DFT results

Within rSCAN, rhombohedral ScBN2 (space group R3m, #160) (on the lattice of InBN2) is found to have a hole effective mass (harmonic mean over directions) of 0.677 m₀.
Within GFN1-xTB (tight binding), monoclinic CoPtNi6Si8 (space group Pm, #6) (remark: doubtful: it relaxed to a cell whose proportions differ from the given one's by over 8%) is found to have a mean atomic volume of 13.9 Å³ per atom.
Pb2ZrSnO6 (space group R3m) was studied in LDA, where its computed bandgap energy equals 2.95 eV.
hcp Cu (space group P63/mmc) was studied in PBEsol (remark: without LO-TO splitting), where its highest-frequency Γ mode without LO–TO splitting equals 255 1/cm.
Within PW91, CdHgZn2S4 (space group P3m1) is found to have a hole effective mass (harmonic mean over directions) of 0.315 m₀.
monoclinic Ge2SSe3 (space group C2, #5) was studied in PBEsol, where its conduction-band effective mass equals 0.92 m₀.
Within r2SCAN, monoclinic Ca3MgCrO6 (space group C2/c, #15) is found to have a largest single-site spin moment (m_max) of 1.970 Bohr magnetons.
tetragonal HfSnO4 (space group P-4m2, #115) was studied in PBEsol, where its lowest zone-center optical phonon frequency (negative if imaginary) equals 28.27 1/cm.